Calculated properties

| Compound | Space group | System | Method | Result |
|---|---|---|---|---|
| Ge31Si | P-42m | - | DFT-r2SCAN | crystal density 5.20 g/cm^3; decomposition energy ΔEd (compound minus competing phases) 0 meV per atom; atomisation energy per atom 3.90 eV per atom |
| Sc3ZrC3O | Pmmm | - | DFT-r2SCAN | crystal density 4.65 g/cm^3; decomposition energy ΔEd (compound minus competing phases) 64 meV per atom; atomisation energy per atom 6.84 eV per atom; N(EF) 0.32 per eV per atom |
| CsAsOF2 | P212121 | (012) surface | DFT-r2SCAN | surface energy σ 0.19 J m⁻² |
| Li3MnF6 | P1 | - | r²SCAN+U | crystal density 3.18 g/cm^3; decomposition energy ΔEd (compound minus competing phases) 17 meV per atom |
| Ga2AgLiS4 | #31 | - | DFT-r2SCAN | calculated Eg (direct) 2.04 eV |
| RuZrSi2 | #63 | (112) face | DFT-r2SCAN | surface energy σ 1.71 J m⁻² |
| Sn5P12S5 | #4 | (101) face | r²SCAN+rVV10 | surface energy σ 0.50 J m⁻² |
| Bi2Cu2Ba | #139 | - | r²SCAN+rVV10 | V/N 25.9 Å³/atom |
| AgYSe2 | #156 | temperature: 900, bands: hse06, carriers: holes, doping: 19 | strained cells' stresses (r²SCAN) | longitudinal modulus M passed to AMSET 76 GPa |
| Co5Mn3TaHfSb5 | #160 | - | DFT-r2SCAN | calculated bandgap energy 0.00 eV |
| ordered W0.5Mo0.5O3 | #146 | temperature: 900, bands: hse06, carriers: electrons, doping: 19 | AMSET without the carriers' screening of phonons (r²SCAN's bands fitted to HSE06's, with spin-orbit coupling) | polar optical phonon (POP) fraction of intrinsic electron scattering at 900 K 82 %; inverse electron lifetime due to polar phonons in the impurity-free crystal at 900 K 421.1 per ps; electrical conductivity at an electron concentration of 10¹⁹ cm⁻³ and 900 K (AMSET) 4 S/cm; AMSET thermopower at n = 10¹⁹ cm⁻³ and T = 900 K -569 μV K⁻¹ |
| Pt3Te | I4/mmm | spin-orbit: if heavy | Eliashberg theory (on r²SCAN's linear response, with PBEsol's spin-orbit correction) | Tc (isotropic Migdal–Eliashberg) 0.4 K; anisotropic Migdal–Eliashberg critical temperature Tc (r²SCAN, SOC-corrected where applicable) 0.5 K; total EPC strength 0.45; logarithmic moment ω_log of the Eliashberg spectral function at the r2SCAN level, after any spin-orbit correction 9.9 meV; electronic heat capacity coefficient calculated with r2SCAN, after any correction for spin-orbit interaction 10.07 mJ/(mol K²); clean-limit London penetration depth (r2SCAN, with any spin-orbit correction) 82 nm |
| ScAuSr2O4 | #60 | - | DFT-r2SCAN | G-modulus 23 GPa; Young modulus 63 GPa |
| CaLaC4 | P4/mmm | - | DFT-r2SCAN | V/N 16.6 Å³/atom |
| Pd3Se4 | C2/m | (001) surface | DFT (LDA) | vacuum work function 5.44 eV |
| ThBiAc2LaO4Te | #129 | temperature: 300 | DFT-r2SCAN | lattice thermal conductivity along the most conductive direction at 300 K (BTE, r2SCAN) 7.45 W/m·K; average lattice thermal conductivity κL at 300 K without isotope scattering (Boltzmann transport equation, r2SCAN) 5.55 W/m·K; fractional four-phonon contribution to the inverse lifetime of heat-carrying phonons at 300 K from Boltzmann transport theory at the r2SCAN level 8.5 %; phonon MFP at 50% of cumulative κL at 300 K from the Boltzmann transport equation with r2SCAN 22.1 nm; r2SCAN phonon thermal conductivity in the a direction at 300 K from Boltzmann transport theory 7.45 W/m·K; κ_lat,b (300 K, BTE, r2SCAN) 7.45 W/m·K |
| SnAlCo4Mn2 | #166 | (0001) face | DFT-r2SCAN | vacuum work function 4.68 eV |
| tetragonal CeC2 | I4/mmm | - | DFT-r2SCAN | net magnetization 0.00 μB per atom |
| Pd2MnScSb2 | #115 | - | DFT-r2SCAN | max. atomic moment 4.27 μ_B; volume magnetization μ0M 0.40 T; spin polarization ratio at the Fermi energy (absolute value) 41 %; magnetic energy difference ΔE = E_other − EFM (lowest-energy other order) 46 meV per magnetic atom |
| LiSiB3 | R-3m | - | DFT-r2SCAN | crystal density 1.94 g/cm^3; decomposition energy ΔEd (compound minus competing phases) 53 meV per atom; atomisation energy per atom 5.13 eV per atom |
| Sn2CuKTe3 | #186 | - | r²SCAN, on the structure from HSEsol | electronic contribution to the dielectric constant (r2SCAN) 14.20 |
| AlB4 | P6/mmm | - | DFT-r2SCAN | ΔHf 0.15 eV per atom |
| ThYH4 | #123 | spin-orbit: if heavy | the Boltzmann equation for a metal (r²SCAN, scaled by Ziman's formula, with PBEsol's spin-orbit correction) | phonon contribution to the resistivity at 77 K from Ziman's formula with the r2SCAN functional and any spin-orbit coupling (SOC) correction 2.00 μΩ·cm |
| Lu2CrSbO7 | Imma | temperature: 300 | r²SCAN+U | 4-phonon to total scattering rate ratio τ_4ph⁻¹/τ_tot⁻¹ for heat-carrying modes (phonon BTE, r2SCAN+U, 300 K) 18.1 %; thermal-conductivity-weighted median phonon mean free path Λ50 at 300 K (Boltzmann transport, r2SCAN with Hubbard U) 10.1 nm |